Q: What does HSE12 give for AuAsTe (C2/m)?
A: The theoretical band gap is 0.00 eV.

Task: estimate the r2SCAN+D3(BJ) result for an isolated sheet of tetragonal V2S (P4/nmm) (2-layer slab).
Answer: theoretical band gap 0.00 eV

Task: estimate the MS2 result for trigonal PbSn2P2Se6 (P-3).
Answer: theoretical band gap 0.37 eV

Q: What does HISS give for SnW3Se8 (P-3m1)?
A: The theoretical band gap is 0.00 eV.